Q: What does r²SCAN+rVV10 give for a free-standing (010) slab of polar orthorhombic (Pca21) HfO2 with 6 cation layers (polar axis c, 2×1 cell, bare, doped with 2 La for Hf and 1 O vacancy per 53 Å² cell, dopants in the second cation layer at the face with the higher vacuum level before doping) (remark: this method missed its lab check; includes the doped film's leaving its phase with the dopants in the middle)?
A: The segregation energy from the film's middle (negative if favorable) is -0.042 eV per La.

Q: What does LDA on r²SCAN+rVV10 geometries give for an antipolar Pbca Hf0.5Zr0.5O2 (001) slab in vacuum (6 cation layers) (indexed on a 10.0 × 5.2 × 5.1 Å cell, Hf and Zr in alternate planes, bare, doped with 1 La for Hf and 1 interstitial H per 53 Å² cell, dopants in the outermost cation layer) (remark: the same calculation in r2SCAN+rVV10 missed its lab check; includes a lasting rearrangement of the host; includes a rearrangement of a face with the dopants in the middle)?
A: The segregation energy from the film's middle (negative if favorable) is -2.627 eV per La.